Compound; Symmetry; Case; Theory; Strain normal to the (001) plane [%]
Ba2Cu2AsSbF2; P4mm; -2.4% biaxial strain in the (001) plane; r2SCAN meta-GGA; 3.411